Computed values

Crystal  Symmetry  System  Functional  Remark  Result
ordered Sc0.125Al0.875N  Cm  sodium-on-aluminum substitution, atomically ordered alloy, substitution at the 2a Wyckoff site, 4 neighbouring N atoms, average site–N distance 1.91 Å  HSE  this charge state isn't settled  closest sodium–nitrogen distance, charge state +4 2.21 Å; distance of the Na atom from the lattice site, charge +4 2.03 Å; closest sodium–nitrogen distance, charge state -1 2.18 Å; distance of the Na atom from the lattice site, charge -1 0.08 Å; closest sodium–nitrogen distance, charge state -2 2.19 Å; distance of the Na atom from the lattice site, charge -2 0.05 Å
YAl3N4  Cm  sodium-on-aluminum substitution, atomically ordered alloy, substitution at the 2a Wyckoff site, 4 neighbouring N atoms, average site–N distance 1.95 Å  r²SCAN  -  closest sodium–nitrogen distance, charge state 0 2.18 Å; distance of the Na atom from the lattice site, charge 0 0.61 Å; closest sodium–nitrogen distance, charge state -1 2.23 Å; distance of the Na atom from the lattice site, charge -1 0.22 Å; closest sodium–nitrogen distance, charge state -2 2.25 Å; distance of the Na atom from the lattice site, charge -2 0.10 Å